ScAlB₂N₄ (space group Pm) was studied in RS-DDH, where its theoretical band gap equals 3.80 eV.

Within HSE06 hybrid DFT, GaAl₂BP₄ (space group Pmm2) (at p = 1.5 GPa) is found to have a theoretical band gap of 1.64 eV.

Within HSE06 hybrid DFT, BePbN₂ (space group I-42d) (fixed BeGeN₂ cell) is found to have a theoretical band gap of 1.62 eV.

Within HSE06 hybrid DFT, AuCu₂VSe₄ (space group P-42m) is found to have a theoretical band gap of 1.42 eV.

trivanadium silicide (space group Pm-3m) was studied in HSEsol, where its theoretical band gap equals 0.00 eV. In experiments on V3Si (phase not stated), the band gap is 0 eV (a metal, no gap).

Within DFT-LDA, Hf₃VC₄ (space group I4/mmm) (fixed Hf₃TaC₄ cell) is found to have a theoretical band gap of 0.00 eV.

Within r²SCAN+D3(BJ), TaW₃N₄ (space group Cmm2) is found to have a theoretical band gap of 0.00 eV.

Within B1WC, tungsten ditelluride (space group R3m) is found to have a theoretical band gap of 1.52 eV. When WTe2 (1T', 6-layer polytype) is measured, the band gap is 0.06 eV (quantum spin Hall monolayer on bilayer graphene/6H-SiC, ARPES).

Ga₂AlInAs₃Sb (space group Cm) was studied in GW (G0W0 from HSE06), where its theoretical band gap equals 1.17 eV.

Within HSE03+SOC, HfTi₂S₆ (space group P-31m) (fixed HfNb₂S₆ cell) is found to have a theoretical band gap of 0.67 eV.

NaIrS₂ (space group P-3m1) was studied in LDA (VWN), where its theoretical band gap equals 0.93 eV.

Be₂ZnCdSe₄ (space group Pm) was studied in HSE06 hybrid DFT, where its theoretical band gap equals 2.81 eV.

LaAuGe (space group P-6m2) was studied in HSE06 hybrid DFT, where its theoretical band gap equals 0.00 eV.

Within DFT (PBEsol), delafossite YCuO₂ (space group R-3m) is found to have a theoretical band gap of 2.62 eV. When YCuO2 (phase not stated) is measured, the optical gap is 3.5 eV.

Cd₂HgS₂Te (space group Imm2) (-1.5% equibiaxial strain in (010)) was studied in B1WC, where its theoretical band gap equals 0.83 eV.

Within HSE06 hybrid DFT, NaSc₂BiO₆ (space group R3) is found to have a theoretical band gap of 3.28 eV.